{"formula": "vapor-phase oxidative addition (OA) step Pt(CH₂CHCH₂)₂ + H₂ → PtH₂(CH₂CHCH₂)₂", "xc": "r2SCAN-D4//ωB97X-D3(BJ)", "remark": "the same calculation in ωB97M-V missed its lab check on transition metals' reaction enthalpies", "molar reaction enthalpy ΔrH at T = 298 K [kJ mol⁻¹]": 22.0}
{"formula": "the gas-phase addition MoOCl3 + H2O → Mo(OH)2Cl3", "xc": "PW6B95-D3(BJ)//ωB97X-D3(BJ)", "remark": "not checked against measurements", "molar reaction enthalpy ΔrH at T = 298 K [kJ mol⁻¹]": 2.0}
{"formula": "gas-phase ligand-exchange reaction SiHCl₃ + Al(C₂H₅)₃ → SiCl₃CH₂CH₃ + AlH(C₂H₅)₂", "xc": "PBE0-D3(BJ)//ωB97X-D3(BJ)", "remark": "not checked against measurements", "molar reaction enthalpy ΔrH at T = 298 K [kJ mol⁻¹]": -29.5}
{"formula": "gas-phase ligand-exchange reaction In(CH₃)₃ + SiCl₄ → In(CH₃)₂Cl + SiCl₃CH₃", "xc": "PW6B95-D3(BJ)//ωB97X-D3(BJ)", "remark": "not checked against measurements", "molar reaction enthalpy ΔrH at T = 298 K [kJ mol⁻¹]": -95.8}
{"formula": "the gas-phase oxidative addition PtCl2(CO) + NH3 → PtH(NH2)Cl2(CO)", "xc": "PBE0-D3(BJ)//ωB97X-D3(BJ)", "remark": "the same calculation in ωB97M-V missed its lab check on transition metals' reaction enthalpies", "molar reaction enthalpy ΔrH at T = 298 K [kJ mol⁻¹]": 22.4}
{"formula": "the gas-phase silylation Ir(acac)(cod) + Si2H6 → Ir(SiH3)(cod) + SiH3OC(CH3)(CHC(CH3)(O))", "case": "acac: acetylacetonate, cod: 1,5-cyclooctadiene", "xc": "PW6B95-D3(BJ)//ωB97X-D3(BJ)", "remark": "not checked against measurements", "molar reaction enthalpy ΔrH at T = 298 K [kJ mol⁻¹]": 114.1}
{"formula": "gas-phase reaction Pt(CH3)2(cod) → Pt(cod) + C2H6", "case": "cod: 1,5-cyclooctadiene", "xc": "CCSD(T)//PBE0-D3(BJ)", "remark": "not checked against measurements", "enthalpy change for the reaction at 298 K [kJ mol⁻¹]": 177.1}
{"formula": "the gas-phase reaction Hf(iBu)(OMe)3 → HfH(OMe)3 + Me2C=CH2", "xc": "ωB97M-V//PBE0-D3(BJ)", "remark": "not checked against measurements", "ΔH(298 K) of reaction [kJ mol⁻¹]": 99.5, "free energy change ΔG for the reaction at 298 K, 1 bar [kJ mol⁻¹]": 49, "free energy change ΔG for the reaction at 500 K, 1 bar [kJ mol⁻¹]": 12, "free energy change ΔG for the reaction at 700 K, 1 bar [kJ mol⁻¹]": -25}
{"formula": "gas-phase reaction Al(N(CH3)2)3 → Al(N(CH3)2) + CH3N(CH3)N(CH3)CH3", "xc": "ωB97M(2)//PBE0-D3(BJ)", "remark": "not checked against measurements", "enthalpy change for the reaction at 298 K [kJ mol⁻¹]": 347.1}
{"formula": "gas-phase reaction Sn(vinyl)4 → SnH(vinyl)3 + C2H2", "xc": "ωB97M(2)//PBE0-D3(BJ)", "remark": "not checked against measurements", "ΔH(298 K) of reaction [kJ mol⁻¹]": 155.5}
{"formula": "the gas-phase reaction ZrCl3 → ZrCl2 + Cl", "xc": "CCSD(T)//PBE0-D3(BJ)", "remark": "not checked against measurements; a ground state's spin is unsure", "enthalpy change for the reaction at 298 K [kJ mol⁻¹]": 510.2}
{"formula": "gas-phase ligand exchange Cu(Me-amd) + BH3 → CuH + BH2N(C(CH3)(NCH3))(CH3)", "case": "Me-amd: N,N'-dimethylacetamidinate", "xc": "CCSD(T)//ωB97X-D3(BJ)", "remark": "not checked against measurements", "molar reaction enthalpy ΔrH at T = 298 K [kJ mol⁻¹]": -79.5}
{"formula": "gas-phase reaction Pd(acac)2 + H2 → PdH(acac) + Hacac", "case": "acac: acetylacetonato", "xc": "PBE0-D3(BJ)", "remark": "not checked against measurements", "ΔH(298 K) of reaction [kJ mol⁻¹]": 137.4, "reaction entropy at 298 K and 1 bar [J/(mol K)]": 101}
{"formula": "gas-phase reaction AlH2(hfac) → AlH2 + hfac", "case": "hfac: hexafluoroacetylacetonate", "xc": "optB88-vdW//PBE0-D3(BJ)", "remark": "not checked against measurements", "enthalpy change for the reaction at 298 K [kJ mol⁻¹]": 556.6}
{"formula": "gas-phase reaction RhI3 → RhI2 + I", "xc": "r2SCAN-D4//PBE0-D3(BJ)", "remark": "not checked against measurements; a ground state's spin is unsure", "enthalpy change for the reaction at 298 K [kJ mol⁻¹]": 176.5}
{"formula": "the gas-phase protolysis MoH2Cp2 + HCOOH → MoH(HCOO)Cp2 + H2", "xc": "PW6B95-D3(BJ)//ωB97X-D3(BJ)", "remark": "the same calculation in ωB97M-V missed its lab check on transition metals' reaction enthalpies", "molar reaction enthalpy ΔrH at T = 298 K [kJ mol⁻¹]": -20.1}
{"formula": "abstraction SiH₄(g) + H(g) → SiH₃(g) + H₂(g)", "xc": "ωB97M-V//ωB97X-D3(BJ)", "molar reaction enthalpy ΔrH at T = 298 K [kJ mol⁻¹]": -44.1, "reaction Gibbs energy ΔrG at 100 °C and 1 bar [kJ mol⁻¹]": -54.7, "reaction Gibbs energy ΔrG at 200 °C and 1 bar [kJ mol⁻¹]": -57.7, "reaction Gibbs energy ΔrG at 300 °C and 1 bar [kJ mol⁻¹]": -60.7, "reaction Gibbs energy ΔrG at 400 °C and 1 bar [kJ mol⁻¹]": -63.6}
{"formula": "gas-phase reaction Al(tBu)Cl2 → AlHCl2 + Me2C=CH2", "xc": "ωB97M(2)//PBE0-D3(BJ)", "remark": "not checked against measurements", "ΔH(298 K) of reaction [kJ mol⁻¹]": 98.2}
{"formula": "gas-phase ligand-exchange reaction Al(CH₃)₂Cl + SiH₂Cl₂ → Al(CH₃)Cl₂ + SiH₂ClCH₃", "xc": "PW6B95-D3(BJ)//ωB97X-D3(BJ)", "remark": "not checked against measurements", "molar reaction enthalpy ΔrH at T = 298 K [kJ mol⁻¹]": -68.9}
{"formula": "gas-phase silylation Ir(MeCp)(chd) + SiH4 → Ir(SiH3)(chd) + MeCpH", "case": "MeCpH: 1-methylcyclopentadiene, chd: 1,3-cyclohexadiene", "xc": "PBE0-D3(BJ)//ωB97X-D3(BJ)", "remark": "not checked against measurements", "molar reaction enthalpy ΔrH at T = 298 K [kJ mol⁻¹]": 200.2}
{"formula": "gas-phase reaction Co(EtCp)2 + H2 → Co(EtCp)H + EtCpH", "xc": "ωB97M-V//PBE0-D3(BJ)", "remark": "not checked against measurements; the functionals disagree widely; a ground state's spin is unsure", "ΔH(298 K) of reaction [kJ mol⁻¹]": 151.9, "free energy change ΔG for the reaction at 298 K, 1 bar [kJ mol⁻¹]": 122, "free energy change ΔG for the reaction at 500 K, 1 bar [kJ mol⁻¹]": 102, "free energy change ΔG for the reaction at 700 K, 1 bar [kJ mol⁻¹]": 83}
{"formula": "gas-phase reaction SiI3CH3 → SiI2CH3 + I", "xc": "rev-vdW-DF2//PBE0-D3(BJ)", "enthalpy change for the reaction at 298 K [kJ mol⁻¹]": 277.3}
{"formula": "the gas-phase abstraction Ru(EtCp)2 + CH3 → Ru(cyclo[C(CH2CH2)CHCHCHCH])(EtCp) + CH4", "xc": "r2SCAN-D4//ωB97X-D3(BJ)", "remark": "the same calculation in ωB97M-V missed its lab check on transition metals' reaction enthalpies", "molar reaction enthalpy ΔrH at T = 298 K [kJ mol⁻¹]": -18.9}
{"formula": "vapor-phase oxidative addition (OA) step IrCl(CO)₃ + H₂O → IrH(OH)Cl(CO)₃", "xc": "PBE0-D3(BJ)//ωB97X-D3(BJ)", "remark": "the same calculation in ωB97M-V missed its lab check on transition metals' reaction enthalpies", "molar reaction enthalpy ΔrH at T = 298 K [kJ mol⁻¹]": 58.9}